Relaxed structures from a DFT study of these cases:
- C on O's site with added H near the interface of amorphous HfO2 on amorphous InGaZn4O7
- C on O's site near the interface of amorphous HfO2 on amorphous InGaZn4O7

They can include metastable forms and reference structures, such as a clean host or a free molecule. Learned potentials proposed many of the starting structures, and made any amorphous part.

A periodic cell (CGa11Hf40In11O156Zn44, charge +6), relaxed in r2SCAN:
263
Lattice="11 0 0 0 11 0 0 0 26.5684" pbc="T T T"
O 4.341 8.569 0.2
O 10.95 7.119 0.608
In 1.676 2.489 0.804
O 2.861 6.463 0.825
O 9.774 9.514 0.9
O 6.743 8.874 0.978
Zn 0.256 10.774 1.031
Zn 7.426 7.078 1.122
O 6.292 5.499 1.346
Zn 5.99 1.781 1.444
O 1.212 4.401 1.415
Zn 2.841 8.394 1.492
In 7.982 10.453 1.538
O 5.246 10.971 1.501
O 1.864 9.965 1.819
O 0.064 1.544 1.984
Zn 4.612 6.097 1.97
Zn 3.443 0.06 2.172
Zn 10.325 8.09 2.182
O 7.914 1.372 2.258
O 2.807 1.919 2.49
O 9.074 3.944 2.612
Zn 7.15 4.347 2.639
Zn 1.948 5.609 2.624
Zn 5.519 9.168 2.603
Ga 9.459 2.166 2.731
O 5.73 3.119 2.815
O 8.697 7.118 2.794
O 4.227 7.739 2.983
O 7.202 9.854 3.534
Zn 1.169 1.686 3.622
O 3.636 5.255 3.553
In 3.969 3.122 3.812
O 0.554 6.327 3.814
In 9.453 5.492 3.908
O 10.466 9.062 4.037
O 4.304 10.472 3.957
Zn 8.323 8.504 4.217
O 10.137 1.624 4.473
Zn 6.099 0.118 4.575
O 7.411 4.952 4.626
Ga 3.814 6.899 4.692
Ga 0.596 7.872 4.887
Zn 10.603 10.781 4.939
O 2.083 3.078 4.988
O 1.618 0.329 5.104
O 5.359 1.906 5.14
O 2.406 8.325 5.084
Zn 6.704 3.304 5.235
Ga 3.046 10.072 5.178
Zn 1.251 4.885 5.421
O 10.303 4.713 5.708
O 5.254 7.365 5.758
Zn 6.83 6.307 5.918
O 8.475 7.559 5.876
Zn 9.752 2.812 6.039
O 2.774 5.883 6.056
Ga 1.702 1.793 6.307
O 6.986 10.451 6.308
O 0.345 7.393 6.64
O 7.937 2.523 6.73
Zn 5.56 9.001 6.778
O 3.903 9.99 6.824
Zn 4.697 2.235 6.896
O 5.193 4.136 6.929
O 10.297 10.208 6.892
O 0.209 2.222 7.203
In 9.678 6.238 7.221
Zn 2.167 7.448 7.183
Zn 8.392 9.006 7.298
Ga 7.267 0.879 7.4
O 3.043 1.564 7.575
Zn 3.77 5.201 7.623
O 1.434 10.132 7.564
O 7.618 5.655 7.683
C 0.183 10.279 7.814
In 6.792 3.863 8.322
O 6.657 8.537 8.33
Ga 3.173 10.774 8.341
O 5.932 1.771 8.368
Zn 0.491 3.364 8.722
O 10.301 4.86 8.704
O 3.268 6.933 8.688
O 9.229 7.775 8.723
O 8.142 0.107 8.852
O 2.322 4.247 8.919
O 10.816 10.45 9.043
Zn 3.144 2.59 9.378
In 7.085 6.739 9.459
Zn 9.087 1.538 9.623
O 4.416 10.048 9.552
Zn 4.32 8.13 9.804
O 5.732 5.061 9.86
O 2.511 0.711 9.972
O 10.849 1.945 10.108
O 7.908 3.07 10.067
In 6.926 9.78 10.057
In 10.367 8.649 10.197
Ga 10.182 5.61 10.332
Zn 6.322 1.981 10.358
In 2.382 5.9 10.374
O 0.512 6.881 10.574
Ga 0.852 0.45 10.688
O 4.456 2.443 10.756
O 6.007 8.014 10.875
O 8.478 6.094 10.95
In 4.206 0.252 11.33
O 6.411 0.349 11.31
O 8.657 9.13 11.333
Zn 4.827 4.308 11.39
O 0.723 9.733 11.398
Zn 8.281 4.193 11.616
O 3.473 7.488 11.553
O 10.524 4.407 11.704
O 2.75 4.532 11.899
Zn 10.483 2.527 12.04
Zn 1.929 8.45 12.268
O 1.036 1.353 12.425
Zn 2.584 2.6 12.432
Zn 8.227 7.495 12.477
Ga 5.047 8.008 12.648
Zn 8.907 10.567 12.62
O 8.976 1.508 12.661
O 4.786 9.848 12.819
O 3.855 1.242 13.181
Zn 0.16 5.518 13.167
Zn 6.316 0.117 13.317
O 4.941 4.219 13.347
O 6.566 7.119 13.386
O 8.12 4.157 13.493
O 1.314 7.023 13.52
Zn 0.86 10.858 13.749
Zn 3.124 5.009 13.829
O 9.486 6.637 13.794
Zn 6.463 5.184 13.877
O 2.245 9.467 13.991
O 7.504 9.81 13.986
O 10.188 9.91 13.994
O 6.508 1.889 14.103
Ga 8.297 2.408 14.244
O 2.539 3.121 14.366
Zn 10.656 8.064 14.352
O 4.474 7.844 14.537
Zn 3.774 10.574 14.479
O 10.768 4.199 14.61
Hf 4.684 2.466 14.716
Hf 2.495 7.738 15.206
Hf 0.844 2.612 15.306
Hf 9.136 5.249 15.34
O 9.681 1.709 15.422
O 1.303 0.639 15.492
O 2.774 5.767 15.553
O 7.138 5.844 15.628
Hf 6.385 7.764 15.553
Hf 8.784 10.2 15.554
O 4.594 0.754 15.899
O 8.069 3.625 16.07
O 0.615 7.929 16.052
O 8.38 8.31 16.069
O 4.801 3.866 16.152
O 7.511 0.539 16.397
O 2.931 8.997 16.799
O 1.629 3.337 16.917
O 5.801 9.222 16.858
O 10.287 9.946 16.862
O 5.296 6.685 16.998
O 9.683 5.989 17.075
Hf 1.321 10.312 17.106
Hf 8.665 2.058 17.346
Hf 3.164 4.78 17.307
Hf 6.457 4.744 17.407
Hf 5.737 0.16 17.54
Hf 10.251 7.89 17.606
O 10.098 3.515 18.114
Hf 4.354 8.029 18.137
O 1.845 0.81 18.206
O 7.16 3.014 18.327
O 10.116 1.021 18.386
O 2.892 6.482 18.399
O 4.766 4.458 18.564
Hf 0.742 2.377 18.692
O 7.552 5.878 18.726
O 0.721 9.075 18.682
O 7.429 0.449 18.845
O 4.585 10.008 18.848
O 8.813 8.627 18.92
O 5.043 1.593 19.175
O 2.195 3.968 19.229
Hf 9.418 5.129 19.234
O 0.056 6.593 19.173
Hf 9.155 10.613 19.625
O 5.468 7.52 19.799
Hf 4.109 3.349 20.134
Hf 7.543 7.691 20.249
Hf 7.068 2.055 20.305
Hf 1.621 5.694 20.275
O 8.513 3.66 20.436
Hf 4.297 0.074 20.519
O 0.465 2.079 20.627
Hf 1.093 8.962 20.612
O 2.336 10.491 20.663
O 10.782 4.706 20.843
O 8.807 1.146 20.864
O 2.532 7.538 20.925
O 8.822 6.413 20.975
O 10.681 10.361 21.029
O 3.272 1.796 21.132
O 5.814 3.478 21.141
O 8.111 9.55 21.185
O 3.413 4.951 21.328
O 6.069 0.577 21.421
Hf 9.8 2.754 21.677
Hf 4.608 7.361 21.715
O 4.654 9.461 21.794
Hf 1.548 0.921 21.944
O 10.887 7.897 22.067
O 6.627 7.948 22.163
O 1.283 5.795 22.456
Hf 10.043 5.924 22.554
Hf 6.507 10.012 22.649
O 7.79 2.549 22.722
O 5.649 5.881 22.709
O 1.563 3.007 22.919
O 1.421 9.667 22.937
Hf 9.868 9.852 22.916
Hf 6.436 4.069 23.028
O 10.771 1.082 23.065
Hf 2.767 4.463 23.246
O 10.173 3.927 23.297
Hf 1.52 7.63 23.446
O 8.16 5.463 23.497
O 3.569 7.394 23.456
O 8.211 10.85 23.514
O 2.604 0.819 23.701
O 4.529 3.436 23.666
O 8.824 8.213 23.765
Hf 7.026 7.092 24.127
O 5.656 0.613 24.283
O 10.928 6.712 24.544
O 6.017 8.903 24.498
Hf 7.682 1.443 24.648
Hf 0.313 2.471 24.589
O 10.705 9.714 24.79
Hf 4.065 1.818 24.906
O 2.415 5.67 24.897
Hf 1.816 10.41 24.918
O 7.056 3.511 25.018
Zn 8.961 4.151 24.981
O 9.425 2.05 25.241
O 5.542 6.119 25.338
O 2.075 8.418 25.289
O 2.289 2.962 25.427
Hf 3.837 7.134 25.518
Hf 9.835 8.095 25.664
O 10.796 4.141 25.768
O 8.181 6.992 25.911
O 3.59 10.997 25.879
O 0.866 0.869 26.027
Hf 5.508 10.138 26.097
O 7.252 0.297 26.29
Zn 5.825 4.374 26.297
Hf 0.961 5.611 26.349
O 4.947 2.628 26.536

A periodic cell (CGa11Hf40In11O156Zn44, charge +5, net moment 1 μB), relaxed in r2SCAN:
263
Lattice="11 0 0 0 11 0 0 0 26.5684" pbc="T T T"
O 4.343 8.56 0.18
O 10.928 7.124 0.593
In 1.696 2.49 0.75
O 2.839 6.465 0.801
O 9.76 9.536 0.892
O 6.75 8.915 0.991
Zn 0.251 10.793 1.03
Zn 7.41 7.092 1.122
O 6.298 5.51 1.313
Zn 5.927 1.754 1.366
O 1.222 4.394 1.376
Zn 2.862 8.393 1.508
O 5.187 10.947 1.548
In 7.986 10.484 1.559
O 1.855 9.959 1.786
O 0.027 1.577 1.937
Zn 4.602 6.051 1.944
Zn 10.298 8.085 2.172
Zn 3.395 0.058 2.254
O 7.86 1.373 2.338
O 2.786 1.933 2.447
O 5.566 3.201 2.559
O 9.04 3.962 2.588
Zn 7.095 4.287 2.638
Zn 1.875 5.618 2.621
Zn 5.539 9.165 2.632
Ga 9.429 2.192 2.722
O 8.658 7.128 2.751
O 4.275 7.733 2.917
O 3.58 5.295 3.519
Zn 1.136 1.803 3.573
O 7.197 9.88 3.61
In 3.944 3.175 3.772
O 0.46 6.286 3.801
In 9.355 5.503 3.94
O 10.406 9.032 4.023
O 4.283 10.439 4.047
Zn 8.286 8.457 4.203
Zn 6.062 0.239 4.426
O 10.145 1.631 4.443
O 7.358 4.926 4.574
Ga 3.785 6.938 4.629
O 2.317 8.302 4.76
Zn 10.655 10.78 4.804
O 1.687 0.381 4.937
Ga 0.527 7.824 4.885
O 5.328 2.022 4.988
O 2.077 3.109 4.958
Ga 2.927 9.996 5.135
Zn 6.64 3.379 5.399
Zn 1.26 4.898 5.408
O 10.306 4.655 5.692
O 5.237 7.446 5.687
O 8.497 7.323 5.75
Zn 9.784 2.772 6.049
O 2.756 5.973 6.022
Zn 6.653 6.139 5.994
Ga 1.762 1.75 6.241
O 6.209 10.846 6.484
O 7.942 2.416 6.744
O 5.41 4.465 6.713
O 0.368 7.386 6.659
O 0.331 10.278 6.727
Zn 5.012 1.513 6.785
Zn 5.394 9 6.81
O 9.137 10.407 6.868
O 3.319 9.492 6.982
O 0.292 2.212 7.166
In 9.761 6.078 7.228
Zn 2.236 7.579 7.176
Zn 8.312 8.546 7.239
Ga 7.664 0.655 7.277
O 3.156 1.317 7.395
Zn 3.804 5.191 7.495
C 10.356 10.371 7.489
O 7.692 5.622 7.743
In 6.688 3.903 8.345
O 6.668 8.551 8.268
Ga 3.263 10.708 8.39
O 5.488 2.17 8.533
Zn 0.666 3.3 8.705
O 10.437 4.783 8.748
O 3.313 6.917 8.674
O 9.246 7.614 8.722
O 2.49 4.168 8.819
O 10.431 10.396 8.753
O 7.803 0.462 9.079
Zn 3.609 2.632 9.125
In 7.107 6.718 9.492
O 4.59 10.048 9.516
Zn 9.043 1.691 9.818
Zn 4.344 8.099 9.801
O 2.542 0.564 9.9
O 5.661 5.123 9.872
O 10.888 1.907 10.076
O 7.808 3.166 10.139
In 10.376 8.65 10.086
In 6.894 9.806 10.06
Ga 10.223 5.616 10.329
In 2.422 5.864 10.293
Zn 6.29 1.937 10.355
O 0.553 6.895 10.559
Ga 0.912 0.489 10.704
O 4.309 2.424 10.943
O 6.038 8.013 10.86
O 8.521 6.113 10.975
O 0.724 9.741 11.239
O 8.676 9.14 11.271
In 4.194 0.219 11.369
O 6.368 0.358 11.383
Zn 4.824 4.33 11.402
O 3.489 7.519 11.547
Zn 8.296 4.247 11.656
O 10.518 4.418 11.728
O 2.75 4.604 11.909
Zn 10.597 2.553 12.031
Zn 1.897 8.442 12.204
Zn 2.73 2.607 12.35
O 1.13 1.362 12.413
Zn 8.246 7.528 12.466
O 9.033 1.524 12.555
Ga 5.043 7.988 12.643
Zn 8.934 10.567 12.568
O 4.795 9.815 12.844
Zn 0.175 5.54 13.164
Zn 6.298 0.112 13.347
O 3.895 1.18 13.276
O 4.966 4.212 13.363
O 6.58 7.132 13.384
O 8.149 4.161 13.539
O 1.299 7.059 13.509
Zn 3.141 5.021 13.818
O 9.485 6.654 13.808
Zn 0.893 10.881 13.755
Zn 6.478 5.194 13.881
O 2.246 9.47 13.957
O 7.553 9.84 13.954
O 10.215 9.939 13.964
O 6.55 1.889 14.132
Ga 8.337 2.381 14.146
O 2.576 3.123 14.324
Zn 10.658 8.088 14.338
Zn 3.789 10.549 14.513
O 10.793 4.224 14.627
O 4.479 7.827 14.551
Hf 4.715 2.458 14.728
Hf 2.489 7.743 15.178
Hf 0.9 2.644 15.269
Hf 9.15 5.26 15.35
O 9.648 1.72 15.372
O 1.3 0.663 15.496
O 2.769 5.772 15.544
Hf 8.797 10.225 15.537
O 7.146 5.862 15.63
Hf 6.384 7.762 15.558
O 4.615 0.763 15.941
O 0.619 7.938 16.047
O 8.075 3.692 16.145
O 8.382 8.34 16.067
O 4.806 3.875 16.161
O 7.526 0.525 16.433
O 2.939 9.01 16.771
O 10.303 9.962 16.841
O 1.658 3.342 16.898
O 5.797 9.213 16.868
O 5.297 6.673 17.004
O 9.695 6.014 17.087
Hf 1.332 10.319 17.094
Hf 8.659 2.087 17.317
Hf 3.18 4.796 17.303
Hf 6.467 4.74 17.406
Hf 5.742 0.153 17.566
Hf 10.253 7.913 17.597
O 10.106 3.534 18.106
Hf 4.354 8.031 18.129
O 1.839 0.813 18.206
O 7.136 2.974 18.328
O 10.095 1.038 18.369
O 2.897 6.496 18.4
O 4.766 4.455 18.575
Hf 0.739 2.387 18.671
O 7.553 5.874 18.724
O 0.726 9.085 18.664
O 7.398 0.404 18.892
O 8.819 8.639 18.929
O 4.564 10.004 18.852
O 5.028 1.585 19.182
O 2.185 3.974 19.215
Hf 9.422 5.146 19.228
O 0.061 6.619 19.19
Hf 9.153 10.631 19.62
O 5.473 7.539 19.798
Hf 4.097 3.343 20.133
Hf 7.059 2.051 20.305
Hf 1.613 5.683 20.286
Hf 7.545 7.713 20.262
O 8.508 3.663 20.418
Hf 4.281 0.07 20.523
O 0.447 2.076 20.598
Hf 1.077 8.937 20.596
O 2.328 10.462 20.655
O 10.773 4.707 20.837
O 8.804 1.151 20.869
O 2.526 7.528 20.941
O 8.808 6.416 20.976
O 10.697 10.37 21.019
O 3.243 1.783 21.118
O 5.805 3.476 21.133
O 8.143 9.555 21.213
O 3.384 4.921 21.336
O 6.056 0.581 21.425
Hf 9.797 2.768 21.661
Hf 4.604 7.377 21.712
O 4.642 9.47 21.809
Hf 1.51 0.897 21.912
O 10.882 7.885 22.048
O 6.619 7.975 22.169
O 1.268 5.778 22.457
Hf 10.024 5.937 22.563
O 7.774 2.557 22.718
O 5.655 5.89 22.668
Hf 6.494 10.037 22.672
O 1.512 2.985 22.875
O 1.4 9.648 22.931
Hf 9.85 9.855 22.899
O 10.741 1.073 23.047
Hf 6.421 4.079 23.02
O 10.147 3.932 23.288
Hf 2.726 4.424 23.253
Hf 1.524 7.617 23.431
O 8.149 5.471 23.503
O 3.575 7.406 23.457
O 8.205 10.85 23.544
O 4.515 3.428 23.62
O 2.572 0.797 23.665
O 8.83 8.202 23.743
Hf 7.015 7.103 24.122
O 5.66 0.597 24.24
O 10.913 6.716 24.53
O 6.034 8.923 24.516
Hf 0.29 2.463 24.566
Hf 7.663 1.461 24.651
Hf 4.054 1.789 24.833
O 10.685 9.729 24.784
O 2.392 5.674 24.874
Hf 1.799 10.395 24.904
O 7.045 3.522 25.013
Zn 8.95 4.157 24.982
O 9.411 2.045 25.241
O 2.277 2.971 25.347
O 5.526 6.106 25.301
O 2.057 8.407 25.278
Hf 3.823 7.12 25.517
O 10.79 4.141 25.745
Hf 9.825 8.107 25.655
O 3.59 10.98 25.835
O 8.157 7.033 25.902
O 0.87 0.878 26.004
Hf 5.489 10.133 26.118
O 7.183 0.386 26.344
Zn 5.811 4.361 26.312
Hf 0.947 5.621 26.336
O 4.909 2.609 26.438

A periodic cell (CGa11Hf40In11O156Zn44, charge +6), relaxed in HSE06:
263
Lattice="11 0 0 0 11 0 0 0 26.5684" pbc="T T T"
O 4.348 8.556 0.183
O 10.948 7.115 0.595
In 1.664 2.488 0.798
O 2.86 6.46 0.814
O 9.77 9.514 0.897
O 6.747 8.874 0.975
Zn 0.262 10.772 1.031
Zn 7.423 7.071 1.108
O 6.291 5.497 1.345
Zn 5.994 1.757 1.413
O 1.215 4.398 1.396
Zn 2.855 8.397 1.473
In 7.98 10.444 1.529
O 5.229 10.953 1.494
O 1.87 9.96 1.811
O 0.068 1.548 1.978
Zn 4.613 6.102 1.972
Zn 3.436 0.068 2.186
Zn 10.314 8.083 2.17
O 7.931 1.346 2.256
O 2.798 1.93 2.477
O 9.062 3.926 2.631
Zn 7.131 4.335 2.649
Zn 1.955 5.605 2.605
Zn 5.524 9.175 2.605
Ga 9.461 2.153 2.728
O 5.708 3.109 2.76
O 8.709 7.102 2.802
O 4.231 7.74 2.985
O 7.207 9.847 3.533
Zn 1.171 1.697 3.62
O 3.635 5.253 3.552
In 3.977 3.122 3.784
O 0.56 6.308 3.812
In 9.45 5.475 3.9
O 10.475 9.052 4.041
O 4.303 10.483 3.97
Zn 8.336 8.496 4.213
O 10.151 1.618 4.464
Zn 6.102 0.126 4.575
O 7.405 4.955 4.623
Ga 3.819 6.899 4.691
Ga 0.6 7.854 4.878
Zn 10.623 10.773 4.947
O 2.102 3.076 4.981
O 1.629 0.329 5.102
O 5.361 1.944 5.122
O 2.405 8.319 5.071
Ga 3.047 10.063 5.181
Zn 6.718 3.323 5.289
Zn 1.253 4.883 5.404
O 10.293 4.723 5.699
O 5.254 7.365 5.76
Zn 6.837 6.312 5.925
O 8.47 7.566 5.89
Zn 9.767 2.808 6.032
O 2.778 5.884 6.054
Ga 1.722 1.793 6.298
O 6.967 10.472 6.319
O 0.346 7.378 6.627
O 7.952 2.522 6.741
Zn 5.564 9.003 6.788
O 3.884 9.963 6.832
Zn 4.711 2.243 6.887
O 10.299 10.218 6.902
O 5.203 4.144 6.959
O 0.237 2.246 7.187
In 9.678 6.241 7.217
Zn 2.167 7.44 7.177
Zn 8.398 8.994 7.314
Ga 7.278 0.885 7.414
O 3.06 1.558 7.566
Zn 3.758 5.203 7.627
O 1.425 10.152 7.568
O 7.623 5.658 7.7
C 0.181 10.283 7.82
In 6.792 3.877 8.345
O 6.671 8.542 8.347
Ga 3.168 10.773 8.337
O 5.943 1.791 8.36
Zn 0.49 3.375 8.715
O 10.308 4.877 8.7
O 3.252 6.93 8.706
O 9.252 7.767 8.731
O 8.134 0.118 8.873
O 2.325 4.246 8.937
O 10.818 10.436 9.044
Zn 3.15 2.583 9.369
In 7.084 6.74 9.465
O 4.389 10.044 9.555
Zn 9.075 1.551 9.658
Zn 4.309 8.132 9.82
O 5.753 5.068 9.877
O 2.513 0.713 9.972
O 10.856 1.936 10.099
O 7.893 3.076 10.08
In 6.944 9.769 10.071
In 10.372 8.652 10.201
Zn 6.31 1.972 10.344
Ga 10.177 5.628 10.32
In 2.373 5.903 10.381
O 0.513 6.884 10.576
Ga 0.86 0.451 10.689
O 4.45 2.441 10.759
O 8.479 6.107 10.945
O 6.009 8.016 10.875
In 4.205 0.248 11.322
O 6.394 0.339 11.289
O 8.669 9.129 11.332
Zn 4.814 4.307 11.39
O 0.722 9.737 11.393
Zn 8.296 4.212 11.619
O 3.469 7.49 11.564
O 10.504 4.421 11.694
O 2.754 4.544 11.899
Zn 10.516 2.537 12.022
Zn 1.925 8.456 12.284
O 1.054 1.358 12.42
Zn 2.612 2.598 12.44
Zn 8.218 7.493 12.483
O 8.994 1.517 12.624
Zn 8.928 10.565 12.633
Ga 5.04 8.014 12.65
O 4.781 9.851 12.81
O 3.887 1.241 13.179
Zn 0.133 5.534 13.171
Zn 6.304 0.141 13.296
O 4.948 4.217 13.351
O 6.553 7.133 13.396
O 8.125 4.159 13.505
O 1.3 7.037 13.534
Zn 3.142 5.002 13.843
O 9.477 6.644 13.806
Zn 0.861 10.868 13.76
Zn 6.466 5.186 13.889
O 2.243 9.478 14.006
O 7.525 9.879 13.972
O 10.192 9.917 14.018
O 6.522 1.901 14.111
Ga 8.309 2.4 14.197
O 2.549 3.114 14.372
Zn 10.649 8.068 14.371
O 4.463 7.855 14.539
Zn 3.789 10.565 14.479
O 10.77 4.216 14.62
Hf 4.695 2.465 14.724
Hf 2.486 7.742 15.213
Hf 0.846 2.631 15.311
O 9.656 1.748 15.406
Hf 9.128 5.254 15.357
O 1.269 0.656 15.504
O 2.771 5.775 15.559
O 7.13 5.853 15.632
Hf 6.362 7.758 15.567
Hf 8.771 10.201 15.569
O 4.606 0.755 15.898
O 8.345 8.325 16.05
O 8.053 3.67 16.115
O 0.615 7.959 16.067
O 4.8 3.869 16.153
O 7.514 0.54 16.428
O 2.926 8.996 16.805
O 1.63 3.343 16.92
O 5.785 9.217 16.869
O 10.269 9.946 16.892
O 5.286 6.68 17.006
O 9.686 6.012 17.077
Hf 1.305 10.308 17.105
Hf 8.658 2.084 17.334
Hf 3.166 4.783 17.311
Hf 6.457 4.739 17.412
Hf 5.734 0.157 17.557
Hf 10.266 7.892 17.633
O 10.102 3.528 18.098
Hf 4.351 8.033 18.142
O 1.814 0.811 18.2
O 7.14 2.989 18.329
O 10.086 1.043 18.392
O 2.893 6.478 18.409
O 4.761 4.446 18.562
Hf 0.73 2.381 18.691
O 7.554 5.866 18.728
O 0.732 9.075 18.691
O 7.399 0.412 18.876
O 8.813 8.621 18.927
O 4.574 10.007 18.855
O 5.033 1.583 19.181
O 2.195 3.966 19.224
Hf 9.417 5.127 19.24
O 0.059 6.592 19.177
Hf 9.144 10.614 19.622
O 5.473 7.528 19.803
Hf 4.107 3.346 20.133
Hf 7.061 2.043 20.304
Hf 1.625 5.695 20.272
Hf 7.545 7.69 20.256
O 8.52 3.643 20.42
Hf 4.295 0.072 20.526
O 0.457 2.083 20.625
Hf 1.099 8.969 20.626
O 2.334 10.5 20.669
O 10.781 4.707 20.837
O 8.798 1.135 20.867
O 2.531 7.535 20.93
O 8.822 6.405 20.969
O 10.674 10.352 21.024
O 3.272 1.796 21.13
O 5.813 3.471 21.136
O 8.118 9.542 21.193
O 3.403 4.938 21.323
O 6.06 0.575 21.428
Hf 9.788 2.74 21.677
Hf 4.613 7.37 21.717
O 4.656 9.459 21.8
Hf 1.547 0.936 21.939
O 10.889 7.89 22.065
O 6.627 7.95 22.162
O 1.282 5.787 22.45
Hf 10.049 5.913 22.542
O 7.785 2.549 22.716
O 5.654 5.882 22.701
Hf 6.507 10.014 22.655
O 1.563 3 22.924
O 1.425 9.652 22.925
Hf 9.861 9.847 22.908
Hf 6.433 4.07 23.02
O 10.772 1.078 23.058
Hf 2.765 4.459 23.238
O 10.174 3.922 23.284
O 3.565 7.373 23.449
Hf 1.519 7.621 23.439
O 8.162 5.463 23.487
O 8.211 10.845 23.521
O 2.595 0.812 23.693
O 4.524 3.436 23.658
O 8.825 8.215 23.765
Hf 7.032 7.089 24.122
O 5.663 0.604 24.276
O 10.929 6.706 24.536
O 6.024 8.901 24.492
Hf 7.675 1.442 24.645
Hf 0.314 2.46 24.585
O 10.715 9.7 24.776
Hf 4.062 1.81 24.894
O 2.414 5.659 24.891
Hf 1.819 10.402 24.903
O 7.056 3.509 25.001
Zn 8.965 4.14 24.962
O 9.421 2.052 25.226
O 5.543 6.118 25.328
O 2.082 8.41 25.274
O 2.291 2.942 25.434
Hf 3.834 7.123 25.507
Hf 9.838 8.091 25.653
O 10.806 4.131 25.755
O 8.187 6.992 25.902
O 3.596 10.983 25.85
O 0.868 0.858 26.017
Hf 5.508 10.13 26.095
O 7.239 0.311 26.299
Zn 5.829 4.369 26.289
Hf 0.959 5.606 26.336
O 4.957 2.616 26.504
